First-principles data

r²SCAN+D4 predicts that Y3Fe5O12 (Ia-3d) has a G_iso of 76.0 GPa, an isotropic Young's modulus of 198 GPa, a Poisson coefficient ν in the isotropic approximation of 0.303, a C11 of 271 GPa, a C12 of 116 GPa and a C13 of 116 GPa. Experiment gives it a shear modulus of 78.33 GPa (garnet, cubic, 293 K, Hill average of single-crystal constants, ultrasonic pulse), a Young's modulus of 201.7 GPa (garnet, 296 K, Hill average of single-crystal stiffnesses), a Poisson's ratio of 0.292 (garnet, 296 K, Hill average of single-crystal stiffnesses), a C11 of 269 GPa (single crystal) and a C12 of 109.5 GPa (garnet).
PBEsol gives LiFePO4 (Pnma, no. 62) a theoretical E_gap of 0.33 eV.